DFT results

Within r²SCAN, HgCdSeTe (space group Pmm2, No. 25) ((010)-plane biaxial strain: -4.5%, cell clamped out of plane) is found to have a strain energy Es of 45.93 meV atom⁻¹ and an average in-plane normal stress (+ tensile, − compressive) of -5.417 GPa.
Within SevenNet-l3i5 (machine-learned potential), MgCuP (space group Pnma) (+3.6% shear strain between [001] and [010]) is found to have a strain energy Es of 1.998 meV atom⁻¹ and a shear stress σs of 1.200 GPa.
Within PET-OMat-S (machine-learned potential), In5P2As3 (space group Imm2) (+1.5% biaxial strain in the (010) plane, other dimensions held) is found to have a strain energy Es of 4.832 meV atom⁻¹ and an average in-plane normal stress (+ tensile, − compressive) of 1.748 GPa.
Within PET-MAD-S 1.6 (machine-learned potential), Sr₃Ge₂As₄ (space group P2₁/c, No. 14) ((001)-plane biaxial strain: +2%, cell clamped out of plane) is found to have a strain energy Es of 6.493 meV atom⁻¹ and an average in-plane normal stress (+ tensile, − compressive) of 1.819 GPa.
Within PBE, Fe₄N (tetrairon nitride) (space group Pm3̄m, No. 221) (+0.5% uniaxial strain parallel to [001]) (remark: doubtful) is found to have a strain energy Es of 0.173 meV atom⁻¹ and a uniaxial stress (tension positive) of 0.410 GPa.
Within SevenNet-l3i5 (machine-learned potential), rock salt erbium antimonide (-1% (111) biaxial strain) is found to have a strain energy Es of 1.296 meV atom⁻¹ and an average in-plane normal stress (+ tensile, − compressive) of -0.711 GPa.
Zr₃HfO₈ (space group Pmm2, No. 25) (+3% strain along the [001] axis, no transverse cell relaxation) was studied in r²SCAN, where its strain energy Es equals 8.084 meV atom⁻¹ and its uniaxial stress (tension positive) equals 7.746 GPa.
Within CHGNet 0.3.0+D3(BJ) (machine-learned potential), Ga₂PSb (space group P4̄m2, No. 115) (+2.4% (001) biaxial strain) is found to have a strain energy Es of 2.467 meV atom⁻¹ and an average in-plane normal stress (+ tensile, − compressive) of 0.617 GPa.
half-Heusler hafnium nickel tin (space group F4̄3m, No. 216) (-4.5% uniaxial strain parallel to [111]) was studied in PET-MAD-S 1.6 (machine-learned potential), where its strain energy Es equals 23.54 meV atom⁻¹ and its uniaxial stress (tension positive) equals -9.271 GPa.
Within PBEsol, Ca2Nb2O7 (space group Fd-3m) (-1% biaxial strain in the (110) plane) is found to have a strain energy Es of 2.652 meV atom⁻¹ and an average in-plane normal stress (+ tensile, − compressive) of -3.211 GPa.
Ga4PAs3 (space group R3m) (+0.5% biaxial strain in the (0001) plane) was studied in PET-OMat-S (machine-learned potential), where its strain energy Es equals 0.559 meV atom⁻¹ and its average in-plane normal stress (+ tensile, − compressive) equals 0.748 GPa.
FeAl (space group Pm-3m) (+1.2% biaxial strain in the (001) plane) was studied in MEAM (force field), where its strain energy Es equals 1.203 meV atom⁻¹ and its average in-plane normal stress (+ tensile, − compressive) equals 1.318 GPa.
Within LDA, Ge₂Sc₂Te₅ (space group P3̄m1, No. 164) (-1.2% (0001) biaxial strain) is found to have a strain energy Es of 2.401 meV atom⁻¹ and an average in-plane normal stress (+ tensile, − compressive) of -1.201 GPa.
BiSbSeTe₂ (space group R3m, No. 160) (+2.4% strain along the [0001] axis, no transverse cell relaxation) was studied in PET-MAD-S 1.6+D3(BJ) (machine-learned potential), where its strain energy Es equals 1.433 meV atom⁻¹ and its uniaxial stress (tension positive) equals 0.547 GPa.
Within PBEsol, GaAlBi₂ (space group P4̄m2, No. 115) ([100], [001] shear strain component = +4.5%) is found to have a strain energy Es of 5.275 meV atom⁻¹ and a shear stress σs of 1.188 GPa.
Within r²SCAN, Ba₂PbSnO₆ (space group P4/mmm, No. 123) (+0.5% uniaxial strain parallel to [110]) is found to have a strain energy Es of 0.198 meV atom⁻¹ and a uniaxial stress (tension positive) of 1.105 GPa.
WSiC₂ (space group P3m1, No. 156) (-2.4% (0001) biaxial strain) was studied in r²SCAN (remark: doubtful: it includes the strain energy of another functional's geometry), where its strain energy Es equals 30.17 meV atom⁻¹.
Within PBEsol, Rb₂CaHfSe₄ (space group C2/m, No. 12) (+3.6% strain along the [100] axis, no transverse cell relaxation) is found to have a strain energy Es of 7.392 meV atom⁻¹ and a uniaxial stress (tension positive) of 2.314 GPa.
Sn3S4Se2 (space group P3m1) (+2.4% biaxial strain in the (0001) plane) was studied in PBE+D3(BJ), where its strain energy Es equals 10.26 meV atom⁻¹ and its average in-plane normal stress (+ tensile, − compressive) equals 2.905 GPa.
ZrSnSSe₃ (space group P3m1, No. 156) ((0001)-plane biaxial strain: +2%, cell clamped out of plane) was studied in CHGNet 0.3.0+D3(BJ) (machine-learned potential), where its strain energy Es equals 4.937 meV atom⁻¹ and its average in-plane normal stress (+ tensile, − compressive) equals 1.601 GPa.
Within rigid-ion Morse (force field), TiSiO4 (space group Cmmm) (+2% biaxial strain in the (001) plane, other dimensions held) is found to have a strain energy Es of 12.61 meV atom⁻¹ and an average in-plane normal stress (+ tensile, − compressive) of 10.09 GPa.
Within MACE-MPA-0 (machine-learned potential), In7P3Sb4 (space group Imm2) (+1% uniaxial strain along [100], other dimensions held) is found to have a strain energy Es of 0.802 meV atom⁻¹ and a uniaxial stress (tension positive) of 0.805 GPa.
Within PBEsol, Ga2AlAs3 (space group Imm2) (-2% biaxial strain in the (001) plane) (remark: doubtful) is found to have a strain energy Es of 6.873 meV atom⁻¹.
GeSi3O8 (space group C2) (-2.25% biaxial strain in the (001) plane) was studied in PET-OMat-S+D3(BJ) (machine-learned potential), where its strain energy Es equals 2.784 meV atom⁻¹ and its average in-plane normal stress (+ tensile, − compressive) equals -1.479 GPa.
In2Ga2SSe3 (space group P3m1) (-2% uniaxial strain along [11-20]) was studied in HSE06 (remark: doubtful: it includes the strain energy of another functional's geometry), where its strain energy Es equals 4.531 meV atom⁻¹.
HfZrO₄ (HZO) (space group Pmmn, No. 59) (-1.6% uniaxial strain parallel to [100]) was studied in PBEsol, where its strain energy Es equals 2.270 meV atom⁻¹ and its uniaxial stress (tension positive) equals -4.013 GPa.
Within PBEsol, PbSnTe₂ (space group P4/mmm, No. 123) (+1.6% uniaxial strain parallel to [001]) is found to have a strain energy Es of 3.086 meV atom⁻¹ and a uniaxial stress (tension positive) of 1.870 GPa.
MgZnO₂ (space group R3̄m, No. 166) (-1.5% (0001) biaxial strain) was studied in r²SCAN, where its strain energy Es equals 5.439 meV atom⁻¹ and its average in-plane normal stress (+ tensile, − compressive) equals -6.094 GPa.
Within EAM (force field), AuAg3 (space group Pmmn) (+2.4% uniaxial strain along [010]) is found to have a strain energy Es of 3.861 meV atom⁻¹ and a uniaxial stress (tension positive) of 3.002 GPa.
rock salt zinc oxide (+2% (111) biaxial strain) was studied in rigid-ion Morse (force field), where its strain energy Es equals 8.526 meV atom⁻¹ and its average in-plane normal stress (+ tensile, − compressive) equals 7.286 GPa.
GeSi₂O₆ (space group C222, No. 21) (-1.5% (001) biaxial strain) was studied in PBE, where its strain energy Es equals 2.673 meV atom⁻¹ and its average in-plane normal stress (+ tensile, − compressive) equals -1.747 GPa.
Within PBEsol, TiTaN₂ (space group P4/mmm, No. 123) (+1% (001) biaxial strain) (remark: doubtful) is found to have a strain energy Es of 4.486 meV atom⁻¹.